learned potential, on a structure that it relaxed and DFT didn't gives the (010) surface of Mg3IrPd2 (Cmmm) a MLIP adsorption energy E_ads of C at the MLIP-relaxed geometry of 3.65 eV, an E_ads(CH3) from MLIP relaxation of 0.67 eV and a difference in adsorption energies (C minus CH3) from geometry optimisation with a machine-learned force field of 2.98 eV.

learned potential, on a structure that it relaxed and DFT didn't predicts that the (110) surface of RhPdAl2 (Fm-3m) has a MLIP adsorption energy E_ads of C at the MLIP-relaxed geometry of 3.19 eV, an E_ads(CH3) from MLIP relaxation of 0.89 eV and a difference in adsorption energies (C minus CH3) from geometry optimisation with a machine-learned force field of 2.30 eV.

PET-MAD, on a structure that it relaxed and DFT didn't gives the (010) surface of Rh4Ga5 (C2/m) a MLIP adsorption energy E_ads of C at the MLIP-relaxed geometry of 3.24 eV, an E_ads(CH3) from MLIP relaxation of 0.57 eV and a difference in adsorption energies (C minus CH3) from geometry optimisation with a machine-learned force field of 2.67 eV.

PET-MAD, on a structure that it relaxed and DFT didn't gives Sc2Ir3Si(10-12) (P63/mmc) a MLIP adsorption energy E_ads of C at the MLIP-relaxed geometry of 1.55 eV.

learned potential, on a structure that it relaxed and DFT didn't predicts that LaIrInSn2(112) (P4/nmm) has a MLIP adsorption energy E_ads of C at the MLIP-relaxed geometry of 3.27 eV, an E_ads(CH3) from MLIP relaxation of 0.47 eV and a difference in adsorption energies (C minus CH3) from geometry optimisation with a machine-learned force field of 2.79 eV.

learned potential, on a structure that it relaxed and DFT didn't predicts that the (100) surface of LaIr2Sn2 (P4/nmm) has a MLIP adsorption energy E_ads of C at the MLIP-relaxed geometry of 2.07 eV.

PET-MAD, on a structure that it relaxed and DFT didn't predicts that Mo2As3(100) (C2/m) has a MLIP adsorption energy E_ads of C at the MLIP-relaxed geometry of 2.77 eV, a MLIP adsorption energy E_ads of O at the MLIP-relaxed geometry of 0.58 eV and an E_ads(C) − E_ads(O) (MLIP relaxation and energies) of 2.19 eV.

PET-MAD, on a structure that it relaxed and DFT didn't gives the (001) surface of Pd6InPo (P4/mmm) a MLIP adsorption energy E_ads of C at the MLIP-relaxed geometry of 1.37 eV, an E_ads(CO) from MLIP relaxation of -1.94 eV and a difference in adsorption energies (C minus CO) from geometry optimisation with a machine-learned force field of 3.31 eV.